First-principles data

Rh2 Ru1 (0 0 1) surface (space group I4/mmm, No. 139), 17.0 Å film; HSE06; density of states within about 0.2 eV of the Fermi level 0.813 states/eV per atom
Mo1 Nb1 Se2 Te2 (space group Cm, No. 8), atomically thin sheet, 1 layer; r²SCAN+rVV10; density of states within about 0.2 eV of the Fermi level 0.643 states/eV per atom
Ir1 Ni2 Sb6 (11-20) surface (space group P-31m, No. 162), 13.3 Å film; HSE06; density of states within about 0.2 eV of the Fermi level 0.320 states/eV per atom
Co1 Nb2 Rh1 (1 1 0) surface (space group P4/mmm, No. 123), 4.0 Å film; HSE06; density of states within about 0.2 eV of the Fermi level 0.972 states/eV per atom
Au1 Pd5 (1 0 0) surface (space group C2/m, No. 12), 11.3 Å film; HSE06; density of states within about 0.2 eV of the Fermi level 1.211 states/eV per atom
N1 Zn1 Zr2 (space group R-3m, No. 166); HISS+SOC; density of states within about 0.2 eV of the Fermi level 0.320 states/eV per atom; mean Fermi velocity 5.443 10⁵ m/s
Nb1 Ru3 (1 0 0) surface (space group I4/mmm, No. 139), 5.8 Å film; HSE06; density of states within about 0.2 eV of the Fermi level 0.912 states/eV per atom
Cr2 Ga1 N1 (space group R3m, No. 160); GGA-PBEsol; density of states within about 0.2 eV of the Fermi level 0.948 states/eV per atom; mean Fermi velocity 2.369 10⁵ m/s; spin polarisation near the Fermi level 9.00 %; shear modulus (Hill average) 79.08 GPa; Young's modulus (Hill average) 208.9 GPa; elastic constant C11 271.3 GPa
Au2 Cu3 (0001) surface (space group R-3m, No. 166), 10.7 Å film; HSE06; density of states within about 0.2 eV of the Fermi level 0.213 states/eV per atom
Au2 Ca1 Ga2 Sr1 (space group P-3m1, No. 164); HSE06; density of states within about 0.2 eV of the Fermi level 0.428 states/eV per atom
Fe4 Mn1 Ni5 (1 1 0) surface (space group P4/m, No. 83), 7.8 Å film; r²SCAN; density of states within about 0.2 eV of the Fermi level 0.594 states/eV per atom; spin polarisation near the Fermi level -55.06 %; largest spin moment on one atom 3.653 μB
Sc3Hf2N4 (space group C2/m), (001) surface, 6.7 Å film; r²SCAN; density of states within about 0.2 eV of the Fermi level 0.602 states/eV per atom
Ca1 Mg1 Y1 Zn1, film, in (110) orientation,, about 10 Å thick; GGA-PBEsol (remark: doubtful); density of states within about 0.2 eV of the Fermi level 0.828 states/eV per atom
Sn2 Sr1 Zn2 (space group P21/m, No. 11); HSE06; density of states within about 0.2 eV of the Fermi level 0.162 states/eV per atom
Mo1 V3 (1 1 0) surface (space group Fm-3m, No. 225), 8.5 Å film; WC; density of states within about 0.2 eV of the Fermi level 1.237 states/eV per atom
Al1 Pd6 Sn2 (10-10) surface (space group P-62m, No. 189), 6.1 Å film; HSE06; density of states within about 0.2 eV of the Fermi level 0.265 states/eV per atom